DFT results

| Crystal | Symmetry | System | Method | Remark | Result | expt. |
|---|---|---|---|---|---|---|
| Mo2Si3C5 | R3m | - | HSE | - | enthalpy of formation 0.2 eV atom⁻¹ | - |
| InLu2La | P4/mmm | - | HSE12s | - | calculated band gap 0.0 eV | - |
| MoPt2Au | P4/mmm | - | r²SCAN | - | enthalpy of formation -0.2 eV atom⁻¹ | - |
| 1T-PtSe2 | - | under uniaxial strain of +1.5% in the [11-20] direction | HSE06+D3(BJ) | doubtful: it relaxed to a cell whose proportions differ from the given one's by over 8% | calculated band gap 0.0 eV | PtSe2 (1T, P-3m1): band gap = 0.62 eV (film, bilayer, scanning tunneling spectroscopy) |
| Al7Sr2Mg | P-4m2 | - | r²SCAN | - | ρ 2.825 g/cc; mean nearest-neighbour (NN) spacing 2.815 Å; a-axis lattice constant 4.458 Å; lattice parameter c 11.49 Å; ⟨d_NN⟩ (Sr site, 16-fold coordination) 3.524 Å | - |
| Hf2PbSrS5O | Imm2 | - | HSE | doubtful: it includes the strain energy of another functional's geometry | formation energy referenced to the Imm2 phases of SrPbHf2O6 and SrPbHf2S6 41.96 meV per atom | - |
| B19 IrW | Pmma | - | r2SCAN+rVV10 | - | N(E) within ~0.2 eV of E_F 0.588 states/eV per atom; average Fermi velocity 6.029 10⁵ m/s | - |
| Sc6Mg2C | Fm-3m | in the unit cell of Mg2Sc6O | mBEEF | - | N(E) within ~0.2 eV of E_F 0.982 states/eV per atom | - |